First-principles data

| crystal | space group | system | method | remark | density of states within about 0.2 eV of the Fermi level [states/eV per atom] |
|---|---|---|---|---|---|
| In2SbBi | P4mm, No. 99 | nanosheet, layer count 4 | PBE+D3(BJ) | doubtful | 0.244 |